Simulation summary

We ran r2SCAN on O-deficient site (V_O) with added N close to the a-HfO₂/a-InGa₃Zn₂O₈ interface (z = 0.7 Å into amorphous InGa₃Zn₂O₈, with z = 0 at interface 1) (remark: one site in one model; shallow levels aren't counted; includes a wider rearrangement of the stack) and found that its energetically favored charge state with the Fermi level at the top of the valence band of amorphous InGa₃Zn₂O₈ is 4 e and its most stable charge state when E_F lies at the CBM of a-InGa₃Zn₂O₈ is 2 e.

When O-deficient site (V_O) with added N close to the a-Al₂O₃/a-InGa₃Zn₂O₈ interface (z = 2.6 Å into amorphous InGa₃Zn₂O₈, with z = 0 at interface 1) is calculated with TASK (remark: one site in one model; shallow levels aren't counted; includes a wider rearrangement of the stack), the energetically favored charge state with the Fermi level at the top of the valence band of amorphous InGa₃Zn₂O₈ is 2 e and the most stable charge state when E_F lies at the CBM of a-InGa₃Zn₂O₈ is -1 e.